DFT results

With HSE06 hybrid DFT, we obtain for near-interfacial H_i defect in an a-La2O3/a-SiO2 stack (4.0 Å into the amorphous La2O3 from interface 1, bonded to 1 O at charge +2, bonded to 2 La at charge -1) (remark: one site in one model; its depth differs with its charge; this method missed its lab check) an ε(+1/-1) − E_VBM, a-La2O3 of 3.23 eV, a separation between the amorphous La2O3 conduction-band edge and the +1/-1 trap level, EC − Et of 1.49 eV, an ε(+1/-1) − E_VBM, a-SiO2 of 5.35 eV and a separation between the amorphous SiO2 conduction-band edge and the +1/-1 trap level, EC − Et of 2.12 eV.